H at the (210)[001] Σ5 STGB of bcc W (interstitial dopant, areal concentration 1.11×10¹⁸ m⁻²) was studied in PBEsol + Landauer transport (remark: the same calculation in r2SCAN missed its lab check on pure metals' clean boundaries; may not be converged), where its change in specific resistance relative to the clean grain boundary equals 0.010 fΩ m², its RA equals 1.34 fΩ m², its mean electron reflectivity equals 55.6 % and its Landauer–Büttiker conductance per unit area equals 0.4148 ×10¹⁵ S/m². Mg at the symmetric (112̄1)[11̄00] tilt GB in Ru (hcp) (replacing Ru, 1.19 solute atoms per nm²) was studied in PBEsol + Landauer transport (remark: the same calculation in r2SCAN missed its lab check on pure metals' clean boundaries; may not be converged), where its change in specific resistance relative to the clean grain boundary equals 0.109 fΩ m², its RA equals 0.507 fΩ m², its mean electron reflectivity equals 44.1 % and its Landauer–Büttiker conductance per unit area equals 0.8713 ×10¹⁵ S/m². Within PBEsol + Landauer transport, B on the Si site at the (111) twin boundary in MnP-type NiSi (boundary loaded with 2.63 solute atoms per nm²) (remark: the same calculation in r2SCAN missed its lab check on pure metals' clean boundaries; may not be converged) is found to have a change in specific resistance relative to the clean grain boundary of 0.030 fΩ m², a RA of 1.50 fΩ m², a mean electron reflectivity of 48.2 % and a Landauer–Büttiker conductance per unit area of 0.3215 ×10¹⁵ S/m². Within LAK + Landauer transport, P solute at the Σ9 (114)[11̄0] STGB in fcc Cu (replacing Cu, 0.92 solute atoms per nm²) (remark: the same calculation in r2SCAN missed its lab check on pure metals' clean boundaries; a lower structure may exist; may not be converged) is found to have a change in specific resistance relative to the clean grain boundary of 0.086 fΩ m², a RA of 0.208 fΩ m², a mean electron reflectivity of 19.0 % and a Landauer–Büttiker conductance per unit area of 0.9144 ×10¹⁵ S/m². Within PBEsol + Landauer transport, Co solute at the Σ9 (114)[11̄0] STGB in fcc Rh (replacing Rh, 3.26 solute atoms per nm²) (remark: the same calculation in r2SCAN missed its lab check on pure metals' clean boundaries; the functionals differ widely on the added resistance; what a magnetic solute adds depends strongly on the functional; may not be converged) is found to have a change in specific resistance relative to the clean grain boundary of 0.037 fΩ m², a RA of 0.456 fΩ m², a mean electron reflectivity of 51.8 % and a Landauer–Büttiker conductance per unit area of 1.136 ×10¹⁵ S/m². Within LAK + Landauer transport, substitutional Ni on the Co sublattice at the Σ5 (310)[001] symmetric tilt boundary in fluorite CoSi₂ (boundary loaded with 1.12 solute atoms per nm²) (remark: the same calculation in r2SCAN missed its lab check on pure metals' clean boundaries; a lower structure may exist; may not be converged) is found to have a change in specific resistance relative to the clean grain boundary of 0.060 fΩ m², a RA of 2.53 fΩ m², a mean electron reflectivity of 66.6 % and a Landauer–Büttiker conductance per unit area of 0.2632 ×10¹⁵ S/m². Within PBEsol + Landauer transport, Σ5 (310)[001] symmetric tilt grain boundary of Cu3Au-type Al₃Sc with substitutional Zn on Al sites (boundary loaded with 1.89 solute atoms per nm²) (remark: the same calculation in r2SCAN missed its lab check on pure metals' clean boundaries; may not be converged) is found to have a change in specific resistance relative to the clean grain boundary of 0.060 fΩ m², a RA of 1.82 fΩ m², a mean electron reflectivity of 51.3 % and a Landauer–Büttiker conductance per unit area of 0.2828 ×10¹⁵ S/m². Within PBEsol+SOC + Landauer transport, Mo at the Σ5 (001) twist grain boundary in fcc Ir (substituting for Ir, 2.71 solute atoms per nm²) (remark: the same calculation in r2SCAN missed its lab check on pure metals' clean boundaries; may not be converged) is found to have a change in specific resistance relative to the clean grain boundary of 0.115 fΩ m², a RA of 0.727 fΩ m², a mean electron reflectivity of 58.3 % and a Landauer–Büttiker conductance per unit area of 0.8021 ×10¹⁵ S/m². Ta on the Al site at the Σ3 (111)[11̄0] symmetric tilt grain boundary of CsCl-type NiAl (boundary loaded with 1.76 solute atoms per nm²) was studied in PBEsol + Landauer transport (remark: the same calculation in r2SCAN missed its lab check on pure metals' clean boundaries; may not be converged), where its change in specific resistance relative to the clean grain boundary equals 0.547 fΩ m², its RA equals 1.23 fΩ m², its mean electron reflectivity equals 57.1 % and its Landauer–Büttiker conductance per unit area equals 0.4655 ×10¹⁵ S/m². Within LAK + Landauer transport, Ag substituted for Cu at the (211) twin boundary of the θ phase CuAl₂ (boundary loaded with 1.36 solute atoms per nm²) (remark: the same calculation in r2SCAN missed its lab check on pure metals' clean boundaries; may include another fault beside the boundary; may not be converged) is found to have a change in specific resistance relative to the clean grain boundary of -0.005 fΩ m², a RA of 0.943 fΩ m², a mean electron reflectivity of 46.8 % and a Landauer–Büttiker conductance per unit area of 0.4963 ×10¹⁵ S/m². Within LAK + Landauer transport, Ni at the Σ5 (310)[001] symmetric tilt grain boundary in fcc Al (interstitial, 3.96 solute atoms per nm²) (remark: the same calculation in r2SCAN missed its lab check on pure metals' clean boundaries; may not be converged) is found to have a change in specific resistance relative to the clean grain boundary of 0.097 fΩ m², a RA of 0.448 fΩ m², a mean electron reflectivity of 38.7 % and a Landauer–Büttiker conductance per unit area of 0.8646 ×10¹⁵ S/m². W substituting for Al at the Σ9 (221)[1-10] symmetric tilt grain boundary in CsCl-type RuAl (1.25 solute atoms per nm²) was studied in PBEsol + Landauer transport (remark: the same calculation in r2SCAN missed its lab check on pure metals' clean boundaries; the solute hardly binds there; the solute's site lies off the boundary plane; may not be converged), where its change in specific resistance relative to the clean grain boundary equals 0.1 fΩ m², its RA equals 0.919 fΩ m², its mean electron reflectivity equals 55.9 % and its Landauer–Büttiker conductance per unit area equals 0.6079 ×10¹⁵ S/m².